## SiO2/Si(110) interface, Si atom (bonded to 3 Si at 2.35 to 2.40 Å; 2.2 Å from the defect's centre; 4.6 Å into the Si from the interface) at a Si vacancy (charge -1; spin moment 1 μB; 4.8 Å into the Si from the interface) in a stack
PBEsol ΔSCF on HSE06 geometries results
remark: atoms' shifts narrowly missed their lab check; one small model of the interface; the mean of any spin-split line; includes a move of the unpaired electrons, which photoemission may not show; the frozen core made Si's shifts 12% too large in test molecules
core-level Si 2p binding-energy shift (relative to the mean line inside the Si without the defect): -0.75 eV